Computed values

DFT-PBEsol predicts that Rb₄Au₅ (space group R3̄m) has a heat of formation of -0.2 eV/atom. r²SCANh predicts that AuAsO₄ (space group C2/c) has a heat of formation of -0.8 eV/atom. DFT-HSE06 predicts that NaLiTiO₃ (space group C2) has a heat of formation of -2.6 eV/atom. DFT-r2SCAN gives TaP (space group P63/mmc) a heat of formation of -0.5 eV/atom. DFT-r2SCAN gives Ta₅B₃N (space group Cmcm) a heat of formation of -0.8 eV/atom. DFT-r2SCAN gives Y₃Mg₃Ga₂Si (space group P6̄2m) a heat of formation of -0.5 eV/atom. DFT-r2SCAN predicts that Ti₃Fe₂Sb₂ (space group R3m) has a heat of formation of -0.2 eV/atom. DFT-r2SCAN predicts that Mn₂GeAs₃ (space group Cc) has a heat of formation of -0.2 eV/atom. DFT-r2SCAN gives La2CoSn4 (space group P-1) a heat of formation of -0.6 eV/atom. DFT-r2SCAN gives CuAl₂Cr₃Se₈ (space group R3m) a heat of formation of -0.9 eV/atom. DFT-r2SCAN gives Y₄AsP₂ (space group I4̄2d) a heat of formation of -1.5 eV/atom. r²SCAN+rVV10 predicts that Na₂TiO₃ (space group Imm2) has a heat of formation of -2.7 eV/atom. When Na2TiO3 (phase not stated) is measured, the formation enthalpy is -1576.1 kJ/mol (298 K). DFT-r2SCAN gives RhO(OH) (space group Pmn2₁) a heat of formation of -1.0 eV/atom. HSEsol gives NaAu3Te2 (space group P-3m1) a heat of formation of -0.2 eV/atom. r²SCAN+rVV10 predicts that TiPO₃F₃ (space group R3) has a heat of formation of -3.1 eV/atom. DFT-r2SCAN predicts that LiCoGe (space group P6₃/mmc) (spin polarization neglected) has a heat of formation of -0.1 eV/atom. DFT-PBE predicts that CeRu₃Ge₂ (space group P6/mmm) has a heat of formation of -0.4 eV/atom. DFT-r2SCAN predicts that CsScSiO4 (space group F-43m) has a heat of formation of -3.1 eV/atom. optB86b-vdW gives α-SnS (space group Pnma) a heat of formation of -0.5 eV/atom. In experiments on it, the formation enthalpy is -100.4 kJ/mol, or -0.5203 eV/atom (298 K, marked uncertain). DFT-r2SCAN gives Ag₅Ge₂Cl₉ (space group P1̄) a heat of formation of -0.7 eV/atom. DFT-r2SCAN gives NaHgBi (space group P6₃/mmc) a heat of formation of -0.2 eV/atom. HSEsol predicts that CsCdSb (space group P6₃/mmc) has a heat of formation of -0.5 eV/atom. DFT-PBE predicts that GaTeI (space group Pnnm) has a heat of formation of -0.4 eV/atom. r²SCAN+D4 predicts that PCl₃ (space group Pnma) has a heat of formation of -0.9 eV/atom.